The reaction P=O + H2O → P(OH)-OH of one molecule with one P=O bond in borophosphosilicate glass with three B and two P to 14 Si (modelled as Si28B6P4O75) (at one 1.45 Å bond picked as typical, with the attacked P bonded to O at 1.45, O at 1.57, O at 1.57 and O at 1.58 Å, and the double bond's O to P at 1.45 Å, the 2nd of 2 such) was studied in r²SCAN+rVV10 (remark: the glass is a bond-switching model), where its zero-point correction to the energy of the molecule beside the bond before it reacts (relative to the free gas and the empty glass) equals 0.08 eV, its zero-point correction to the transition-state energy (relative to the free gas and the empty glass) equals -0.01 eV and its zero-point correction to the reaction energy (from the free gas and the empty glass) equals 0.14 eV.
Within r²SCAN+rVV10, the reaction Si-CH3 + NH3 → Si-NH2 + CH4 of one molecule with one Si-CH3 bond in Si30C10O55H30 supercell representing OSG (SiCOH) with 1 terminal methyl per 3 Si (at one 1.84 Å bond picked for a low transition state, with the attacked Si bonded to 3 O and 1 C, and the leaving C to 3 H and 1 Si at angles of 107°, 113° and 114° to the bond) (remark: the glass is a bond-switching model) is found to have a zero-point correction to the energy of the molecule beside the bond before it reacts (relative to the free gas and the empty glass) of 0.08 eV, a zero-point correction to the transition-state energy (relative to the free gas and the empty glass) of -0.04 eV and a zero-point correction to the reaction energy (from the free gas and the empty glass, with the by-product removed to the gas) of -0.01 eV.
The reaction B-N + NH3 → B-NH2 + H-N of one molecule with one B-N bond in amorphous SiBCN (hydrogen content 8 at.%, cell composition Si28B24N54C8H10) (at one 1.51 Å bond picked for a low product, with the attacked B bonded to 3 N, and the leaving N to 1 B and 2 Si at angles of 96° and 105° to the bond) was studied in r²SCAN+rVV10 (remark: the glass is a bond-switching model; this glass's gap and easiest reactions may be those of defects), where its zero-point correction to the energy of the molecule beside the bond before it reacts (relative to the free gas and the empty glass) equals 0.06 eV and its zero-point correction to the reaction energy (from the free gas and the empty glass) equals 0.13 eV.
The reaction Si-O + NH3 → Si-NH2 + H-O of one molecule with one Si-O bond in Si27C18O45H54 supercell representing low-k OSG (SiCOH) with 2 terminal methyls per 3 Si (at one 1.64 Å bond picked for a low transition state, with the attacked Si bonded to 3 O and 1 C, and the leaving O to 2 Si at an angle of 130° to the bond) was studied in r²SCAN+rVV10 (remark: the glass is a bond-switching model), where its zero-point correction to the energy of the molecule beside the bond before it reacts (relative to the free gas and the empty glass) equals 0.08 eV, its zero-point correction to the transition-state energy (relative to the free gas and the empty glass) equals 0.09 eV and its zero-point correction to the reaction energy (from the free gas and the empty glass) equals 0.07 eV.
Within r²SCAN+rVV10, the reaction Si-O + H2 → Si-H + H-O of one molecule with one Si-O bond in glassy HfSiO4 (at one 1.6 Å bond picked for a low product, with the attacked Si bonded to 4 O, and the leaving O to 2 Si at an angle of 130° to the bond) (remark: a learned potential made the glass) is found to have a zero-point correction to the energy of the molecule beside the bond before it reacts (relative to the free gas and the empty glass) of 0.13 eV.
Within r²SCAN+rVV10, the reaction P=O + HF → P(F)-OH of one molecule with one P=O bond in P-doped silica glass (PSG, atomic P/Si = 1/8, Si32P4O74 supercell) (at one 1.45 Å bond picked for a low product, with the attacked P bonded to 4 O, and the double bond's O to 1 P) (remark: the glass is a bond-switching model) is found to have a zero-point correction to the energy of the molecule beside the bond before it reacts (relative to the free gas and the empty glass) of 0.08 eV, a zero-point correction to the transition-state energy (relative to the free gas and the empty glass) of 0.04 eV and a zero-point correction to the reaction energy (from the free gas and the empty glass) of 0.13 eV.
Within r²SCAN+rVV10, the reaction Si-O + NH3 → Si-NH2 + H-O of one molecule with one Si-O bond in regular-density glassy SiO2 (structure created by bond switching) (at one 1.61 Å bond picked as typical, with the attacked Si bonded to 4 O, and the leaving O to 2 Si at an angle of 132° to the bond) (remark: the glass is a bond-switching model) is found to have a zero-point correction to the energy of the molecule beside the bond before it reacts (relative to the free gas and the empty glass) of 0.06 eV.
Within r²SCAN+rVV10, the reaction Si-N + H2O → Si-OH + H-N of one molecule with one Si-N bond in hydrogenated amorphous silicon carbonitride (SiCN:H) with 39% H (modelled as Si36N22C28H54) (at one 1.79 Å bond picked for a low product, with the attacked Si bonded to 4 N, and the leaving N to 3 Si at angles of 112° and 127° to the bond) (remark: the glass is a bond-switching model) is found to have a zero-point correction to the energy of the molecule beside the bond before it reacts (relative to the free gas and the empty glass) of 0.10 eV, a zero-point correction to the transition-state energy (relative to the free gas and the empty glass) of 0.01 eV and a zero-point correction to the reaction energy (from the free gas and the empty glass) of 0.11 eV.
The reaction Si-O + NH3 → Si-NH2 + H-O of one molecule with one Si-O bond in amorphous silicon oxycarbide with 9% C and no H (modelled as Si42C10O64) (at one 1.67 Å bond picked for a low transition state, with the attacked Si bonded to 4 O, and the leaving O to 2 Si at an angle of 158° to the bond) was studied in r²SCAN+rVV10 (remark: the glass is a bond-switching model; other bonds change too), where its zero-point correction to the energy of the molecule beside the bond before it reacts (relative to the free gas and the empty glass) equals 0.15 eV.
The reaction Si-H + HF → Si-F + H2 of one molecule with one Si-H bond in amorphous hydrogenated silicon nitride (SiN:H) with 20 atomic percent hydrogen (simulation cell Si44N62H26) (at one 1.47 Å bond picked as typical, with the attacked Si bonded to H at 1.47, N at 1.74, N at 1.75 and N at 1.77 Å, and the leaving H to 1 Si) was studied in r²SCAN+rVV10 (remark: the glass is a bond-switching model), where its zero-point correction to the energy of the molecule beside the bond before it reacts (relative to the free gas and the empty glass) equals 0.07 eV, its zero-point correction to the transition-state energy (relative to the free gas and the empty glass) equals -0.01 eV and its zero-point correction to the reaction energy (from the free gas and the empty glass, with the by-product removed to the gas) equals -0.14 eV.
Within r²SCAN+rVV10, the reaction Si-O + H2O → Si-OH + H-O of one molecule with one Si-O bond in glassy Hf2Si2O5N2 (at one 1.62 Å bond picked for a low transition state and for a low product, with the attacked Si bonded to 3 O and 1 N, and the leaving O to 2 Si at an angle of 132° to the bond) (remark: a learned potential made the glass; other bonds change too; includes a lasting rearrangement of the glass) is found to have a zero-point correction to the energy of the molecule beside the bond before it reacts (relative to the free gas and the empty glass) of 0.11 eV and a zero-point correction to the reaction energy (from the free gas and the empty glass) of 0.10 eV.
Within r²SCAN+rVV10, the reaction Al-O + HF → Al-F + H-O of one molecule with one Al-O bond in glassy Al2SiO5 (at one 1.8 Å bond picked as typical, with the attacked Al bonded to 4 O, and the leaving O to 1 Si and 2 Al at angles of 92° and 138° to the bond) (remark: a learned potential made the glass; other bonds change too) is found to have a zero-point correction to the energy of the molecule beside the bond before it reacts (relative to the free gas and the empty glass) of 0.07 eV.
The reaction Si-N + H2 → Si-H + H-N of one molecule with one Si-N bond in Si52N56H16 model of Si-rich a-SiN:H with 13% hydrogen content (at one 1.79 Å bond picked as typical, with the attacked Si bonded to 1 H, 2 N and 1 Si, and the leaving N to 3 Si at angles of 108° and 115° to the bond) was studied in r²SCAN+rVV10 (remark: the glass is a bond-switching model), where its zero-point correction to the energy of the molecule beside the bond before it reacts (relative to the free gas and the empty glass) equals 0.13 eV and its zero-point correction to the reaction energy (from the free gas and the empty glass) equals 0.26 eV.
The reaction Si-Si + NH3 → Si-NH2 + H-Si of one molecule with one Si-Si bond in x = 1.5 composition of a-SiOₓ modeled by Si44O66 (at one 2.34 Å bond picked as typical, with the attacked Si bonded to 2 O and 2 Si, and the leaving Si to 4 Si at angles of 96°, 97° and 104° to the bond) was studied in r²SCAN+rVV10 (remark: the glass is a bond-switching model; other bonds change too), where its zero-point correction to the energy of the molecule beside the bond before it reacts (relative to the free gas and the empty glass) equals 0.15 eV.
The reaction Si-O + H2 → Si-H + H-O of one molecule with one Si-O bond in amorphous SiOCN (hydrogen content 11 at.%, cell composition Si40O40N18C10H14) (at one 1.66 Å bond picked for a low product, with the attacked Si bonded to 2 O, 1 N and 1 C, and the leaving O to 2 Si at an angle of 172° to the bond) was studied in r²SCAN+rVV10 (remark: the glass is a bond-switching model), where its zero-point correction to the energy of the molecule beside the bond before it reacts (relative to the free gas and the empty glass) equals 0.11 eV, its zero-point correction to the transition-state energy (relative to the free gas and the empty glass) equals 0.12 eV and its zero-point correction to the reaction energy (from the free gas and the empty glass) equals 0.26 eV.
The reaction Ti-O + HF → Ti-F + H-O of one molecule with one Ti-O bond in glassy TiO2 (at one 1.88 Å bond picked for a low transition state, with the attacked Ti bonded to 6 O, and the leaving O to 3 Ti at angles of 94° and 131° to the bond) was studied in r²SCAN+rVV10 (remark: a learned potential made the glass), where its zero-point correction to the energy of the molecule beside the bond before it reacts (relative to the free gas and the empty glass) equals 0.07 eV.
Within r²SCAN+rVV10, the reaction Mg-O + H2O → Mg-OH + H-O of one molecule with one Mg-O bond in glassy MgSiO3 (at one 3.04 Å bond picked as typical, with the attacked Mg bonded to 5 O, and the leaving O to 2 Si at angles of 77° and 149° to the bond) (remark: a learned potential made the glass; other bonds change too; counted from a lower form of the glass) is found to have a zero-point correction to the energy of the molecule beside the bond before it reacts (relative to the free gas and the empty glass) of 0.12 eV.
Within r²SCAN+rVV10, the reaction Si-N + HF → Si-F + H-N of one molecule with one Si-N bond in glassy Si2N2O (at one 1.75 Å bond picked as typical, with the attacked Si bonded to 4 N, and the leaving N to 3 Si at angles of 109° and 121° to the bond) (remark: a learned potential made the glass) is found to have a zero-point correction to the energy of the molecule beside the bond before it reacts (relative to the free gas and the empty glass) of 0.08 eV.
Within r²SCAN+rVV10, the reaction Si-OH + HCl → Si-Cl + H2O of one molecule with one Si-OH bond in amorphous SiO2 network averaging 1/6 OH group per Si atom (model stoichiometry Si36O75H6) (at one 1.61 Å bond picked for a low transition state, with the attacked Si bonded to 4 O, and the leaving O to 1 H and 1 Si at an angle of 125° to the bond) (remark: the glass is a bond-switching model) is found to have a zero-point correction to the energy of the molecule beside the bond before it reacts (relative to the free gas and the empty glass) of 0.06 eV and a zero-point correction to the reaction energy (from the free gas and the empty glass, with the by-product removed to the gas) of 0.05 eV.
Within r²SCAN+rVV10, the reaction Si-O + HF → Si-F + H-O of one molecule with one Si-O bond in organosilicate glass (SiCOH) with CH2 as a quarter of its bridges (modelled as Si32C16O48H32) (at one 1.63 Å bond picked for a low transition state, with the attacked Si bonded to 3 O and 1 C, and the leaving O to 2 Si at an angle of 138° to the bond) (remark: the glass is a bond-switching model) is found to have a zero-point correction to the energy of the molecule beside the bond before it reacts (relative to the free gas and the empty glass) of 0.07 eV and a zero-point correction to the reaction energy (from the free gas and the empty glass) of 0.11 eV.
Within r²SCAN+rVV10, the reaction Si-CH3 + H2 → Si-H + CH4 of one molecule with one Si-CH3 bond in low-k organosilicate glass (SiCOH) with a 1:1 CH3:Si ratio (Si22C22O33H66 supercell) (at one 1.86 Å bond picked for a low transition state, with the attacked Si bonded to 2 O and 2 C, and the leaving C to 3 H and 1 Si at angles of 110°, 111° and 112° to the bond) (remark: the glass is a bond-switching model) is found to have a zero-point correction to the energy of the molecule beside the bond before it reacts (relative to the free gas and the empty glass) of 0.06 eV and a zero-point correction to the reaction energy (from the free gas and the empty glass, with the by-product removed to the gas) of 0.18 eV.
Within r²SCAN+rVV10, the reaction Si-F + H2 → Si-H + HF of one molecule with one Si-F bond in FSG (SiOF) with 7 at.% F (modeled as Si36F8O68) (at one 1.59 Å bond picked as typical, with the attacked Si bonded to 1 F and 3 O, and the leaving F to 1 Si) (remark: the glass is a bond-switching model) is found to have a zero-point correction to the energy of the molecule beside the bond before it reacts (relative to the free gas and the empty glass) of 0.04 eV, a zero-point correction to the transition-state energy (relative to the free gas and the empty glass) of 0.12 eV and a zero-point correction to the reaction energy (from the free gas and the empty glass, with the by-product removed to the gas) of 0.14 eV.
The reaction Si-C + NH3 → Si-NH2 + H-C of one molecule with one Si-C bond in a-SiCN:H with 21 at.% H (modeled as Si46N32C26H28) (at one 1.96 Å bond picked for a low transition state, with the attacked Si bonded to 1 H and 3 C, and the leaving C to 4 Si at angles of 87°, 99° and 117° to the bond) was studied in r²SCAN+rVV10 (remark: the glass is a bond-switching model; this glass's gap and easiest reactions may be those of defects), where its zero-point correction to the energy of the molecule beside the bond before it reacts (relative to the free gas and the empty glass) equals 0.06 eV and its zero-point correction to the reaction energy (from the free gas and the empty glass) equals 0.08 eV.
The reaction Zr-O + H2 → Zr-H + H-O of one molecule with one Zr-O bond in glassy ZrO2 (at one 2.07 Å bond picked for a low transition state, with the attacked Zr bonded to 6 O, and the leaving O to 3 Zr at angles of 126° and 129° to the bond) was studied in r²SCAN+rVV10 (remark: a learned potential made the glass; other bonds change too), where its zero-point correction to the energy of the molecule beside the bond before it reacts (relative to the free gas and the empty glass) equals 0.19 eV.